Calculated properties

With r2SCAN+rVV10, we obtain for Bi1 In2 Te4 (space group I4/m, no. 87) a net magnetic moment μ of 0.00 μ_B/atom. Calculations on a neutral N vacancy in Ga4As3N (space group P-43m) with r2SCAN yield a M_tot(with vacancy) − M_tot(pristine) of 0.00 μ_B. With RPBE, we obtain for a (0001)-oriented surface of Mo3 Nb2 Ni7 P11 S2 (space group P3m1, no. 156) (remark: on the first side of (0001), nearest to S) a DFT-RPBE CH4 dissociation barrier starting from the gas-phase molecule of 3.27 eV and an E_TS for CH4 dissociation in RPBE of 3.27 eV. With r2SCAN+rVV10, we obtain for a (213)-oriented surface of Al2 Cu1 N4 P1 (space group I-4, no. 82) (remark: may be polar) a surface energy per unit area of 2.71 J m-2. Calculations on Pd6 Sn1 Y1 (space group Fm-3m, no. 225) with PBEsol yield a net magnetic moment μ of 0.00 μ_B/atom. Calculations on S24 Ta3 V10 (space group Cm, no. 8) with r2SCAN (remark: the magnetic order is undecided) yield a largest atom-resolved magnetic moment of 1.74 μ_B and a saturation magnetization of 0.05 T. Calculations on the (010) surface of Y13HfGe7Se7 (space group C2) with RPBE yield a RPBE adsorption energy of H of -0.03 eV. With r2SCAN, against HSE06's band edges, we obtain for cobalt on the magnesium site (CoMg) in Mg1 O4 Ti1 Zn1 (space group P4122, no. 91) a donor ionization energy of 1.88 eV, an acceptor ionisation energy (E_A − E_V) of 3.83 eV and a Co defect level depth (deepest level) of 1.88 eV. With r2SCAN+U, we obtain for CoGeTeO6 (space group P42nm) (gap: HSE06, wavelength: 589, thickness: 500) a calculated Kane energy at the minimum direct band gap of 0.00 eV. With r2SCAN, we obtain for Gd2 O2 Se3 V2 (space group P63/mmc, no. 194) a mass density of 6.91 g/cm³, an E_hull (compound itself excluded from the hull) of 14 meV per atom and a cohesion energy of 5.71 eV atom⁻¹. Calculations on scandium(III) selenide (Sc2Se3) (space group Fddd, no. 70) with r2SCANh yield a net magnetic moment μ of 0.00 μ_B/atom. Calculations on Sr2CaO3 (space group P-3m1) with HSE06 yield a calculated direct band gap of 5.07 eV.